Calculated properties

YBi3O4Se2 (Amm2); DFT-PBEsol; lowest zone-center optical phonon frequency (negative if imaginary) 64.04 cm⁻¹; average electronic part of the relative permittivity 10.55; static refractive index n(0) averaged over directions 3.249
C1 Hf4 N3 (Cmmm, no. 65); DFT (LDA); atomic volume 11.3 Å3/atom
Pb4SSe2Te (P2/m); optB88-vdW (remark: doubtful); electron effective mass m* 0.15 m0
Nb4V2CN5 (P3m1); DFT-PBEsol; atomic volume 9.9 Å3/atom